Q: What does r2SCAN+rVV10 give for SbOF3 [P4_2/mnm, No. 136]?
A: The valence-band separation Ev1 − Ev2 is 0.00 eV.

Task: estimate the r2SCAN+U result for Na2TiV2O6 [C2/m, No. 12].
Answer: calculated direct band gap 1.07 eV

Task: estimate the r²SCAN result for ThAs2 [Pnma].
Answer: Drude plasma energy ħΩ_p 0.73 eV, Fermi velocity vF (rms) 3.12 ×10⁵ m/s, ρ0 × λ 309 ×10⁻¹⁶ Ω m², minimum plasma energy ħω_p 0.51 eV, highest plasma frequency ωp in any direction 0.85 eV and ρλ along the most favorable axis 231 ×10⁻¹⁶ Ω m²

Q: What does r2SCAN+rVV10 give for CrPuO6 [C2, No. 5]?
A: The calculated direct band gap is 1.47 eV and the bandgap calculated with spin–orbit coupling (SOC) is 1.36 eV.